First-principles data

With RPBE, we obtain for Ge at the Σ5 (310)[001] symmetric tilt grain boundary in bcc Mo (one solute atom per 0.78 nm²) (remark: the same calculation in r2SCAN missed its lab check) an impurity segregation energy from substitutional solution in bulk molybdenum, energetically most favourable site (negative if bound) of -0.57 eV.